At the LDA level, B at the N position (BN) (site 1 of 2) in Ti₃CN₂ in P2₁/m (12.5% B doping) shows a N(E) within ~0.4 eV of E_F of 0.309 states/eV per atom.
At the GGA-PBE level, CrWN₂ in Pmm2 shows a N(E) within ~0.4 eV of E_F of 0.636 states/eV per atom.
According to rSCAN, In₃P₂As in P-3m1 has a N(E) within ~0.4 eV of E_F of 0.429 states/eV per atom.
At the GGA-PBE level, B substituting for Si (site 3 of 5) in Sn3Si5 in P3m1 (1 in 20) shows a N(E) within ~0.4 eV of E_F of 0.097 states/eV per atom.
At the GGA-PBEsol level, Ag₆InSn in P4/mmm (remark: doubtful) shows a N(E) within ~0.4 eV of E_F of 0.278 states/eV per atom.
According to GGA-PBE, covellite CuS has a N(E) within ~0.4 eV of E_F of 0.327 states/eV per atom.
According to r²SCAN, HfWN₂ in P-6m2 has a N(E) within ~0.4 eV of E_F of 0.142 states/eV per atom.
According to r²SCAN, Bi at the As position (BiAs) in Nb₂CAs MAX phase (site fraction 1/8) has a N(E) within ~0.4 eV of E_F of 0.354 states/eV per atom.
At the r²SCAN level, neutral interstitial H (Hᵢ) in TiTaMo₂Si₈ in C222 (24-atom host supercell) shows a N(E) within ~0.4 eV of E_F of 0.338 states/eV per atom.
According to GGA-PBEsol, Sn at the Sc position (SnSc) (next to 4 As and 2 Se) in Sc₂ZrAs₂Se₂ in Pmmm (25% Sn-doped, +4.5% (010) epitaxial strain ({001} in tetragonal indexing)) has a N(E) within ~0.4 eV of E_F of 0.330 states/eV per atom.
According to LDA, SnPb₃Si₄C₅Ge₃ in Pm has a N(E) within ~0.4 eV of E_F of 0.203 states/eV per atom.
According to GGA-PBEsol, B substituting for C in Mn3AlC in Pm-3m (25% B) has a N(E) within ~0.4 eV of E_F of 0.876 states/eV per atom, a spin polarisation in the vicinity of the Fermi level of -28.45 %, a net magnetic moment of the simulation cell (spin only) of 16.58 μB and a maximum atom-resolved spin moment of 1.215 μB.
According to LAK, As at the Si position (AsSi) (next to 5 Si, 3 Ta and 2 Ti) in Ta₃TiSi₈ in C222 (12.5% As doping) has a N(E) within ~0.4 eV of E_F of 0.256 states/eV per atom.
At the r²SCAN level, Co at the Pt position (CoPt) in AuCu3-type YPt₃ (site fraction 1/24) (remark: doubtful) shows a N(E) within ~0.4 eV of E_F of 0.651 states/eV per atom.
According to r²SCAN, β-Cr₂N in P-31m has a N(E) within ~0.4 eV of E_F of 1.021 states/eV per atom.
According to GGA-PBEsol, Mg substituting for Na in Na2Ti2Sb2O in I4/mmm (1 in 10) has a N(E) within ~0.4 eV of E_F of 0.497 states/eV per atom.
At the r2SCAN+rVV10 level, HfTi₃N₄ in C2/m shows a N(E) within ~0.4 eV of E_F of 0.388 states/eV per atom.
At the GGA-PBEsol level, Hf substituting for Ac in AcN in P63mc (1 in 18) (remark: doubtful) shows a N(E) within ~0.4 eV of E_F of 0.141 states/eV per atom.
At the rev-vdW-DF2 level, TiMoTe₄ in Pmn2₁ shows a N(E) within ~0.4 eV of E_F of 0.654 states/eV per atom.
According to GGA-PBEsol, a neutral Li interstitial in Ge3Sn in P-4m2 (32-atom cell) has a N(E) within ~0.4 eV of E_F of 0.182 states/eV per atom.
At the GGA-PBEsol level, ZrV₂Si₆ in C222 shows a N(E) within ~0.4 eV of E_F of 0.351 states/eV per atom.
According to r²SCAN, Ba₂ZrTaO₆ in Fm-3m has a N(E) within ~0.4 eV of E_F of 0.197 states/eV per atom, a modulus of rigidity (Hill average) of 95.45 GPa, a VRH Young's modulus of 242.7 GPa, an ω_max(Γ) of the simulation cell of 753.2 cm⁻¹, a Poisson's ratio (Voigt–Reuss–Hill average) of 0.272 and an isotropic aggregate V_P of 6.381 km s⁻¹.
At the rev-vdW-DF2 level, WHfSe4 in P1 shows a N(E) within ~0.4 eV of E_F of 0.547 states/eV per atom.
At the GGA-PBE level, Pt₄S₃Se₅ in P3m1 shows a N(E) within ~0.4 eV of E_F of 0.212 states/eV per atom.
According to GGA-PBE, TaWCo₆ in P-6m2 has a N(E) within ~0.4 eV of E_F of 0.900 states/eV per atom, a spin polarisation in the vicinity of the Fermi level of -10.23 % and a maximum atom-resolved spin moment of 0.386 μB.
According to GGA-PBEsol, Ta₃B₄ in Immm has a N(E) within ~0.4 eV of E_F of 0.270 states/eV per atom.
At the optB88-vdW level, InGaNAs in R3m (remark: doubtful) shows a N(E) within ~0.4 eV of E_F of 0.082 states/eV per atom.
At the GGA-PBEsol level, Fe₂Pt₃PdNi₂ in Cmmm shows a N(E) within ~0.4 eV of E_F of 0.939 states/eV per atom, a spin polarisation in the vicinity of the Fermi level of -47.69 % and a maximum atom-resolved spin moment of 3.218 μB.
According to GGA-PBE, neutral interstitial O (Oᵢ) in TaTi₃Si₄ in Pmmm (32-atom host supercell) has a N(E) within ~0.4 eV of E_F of 0.570 states/eV per atom.
According to GGA-PBE, Hf2TiN2 in P2/m has a N(E) within ~0.4 eV of E_F of 0.419 states/eV per atom.
At the LDA level, the neutral Nb vacancy (VNb) in TaNbSSe₃ in P3m1 (24-atom host supercell) shows a N(E) within ~0.4 eV of E_F of 0.587 states/eV per atom.
At the optB88-vdW level, W₂MoCrN₄ in Cm shows a N(E) within ~0.4 eV of E_F of 0.560 states/eV per atom, a spin polarisation in the vicinity of the Fermi level of 17.42 % and a maximum atom-resolved spin moment of 1.419 μB.